Calculated properties

[MS-B86bl] Sc3HfC2Sb2 (P3m1), Ti atom occupying a Sc lattice site (site 2 of 3), on 1 of 12 sublattice sites: mean density of states in a window of roughly ±0.4 eV centred on EF = 0.443 states/eV per atom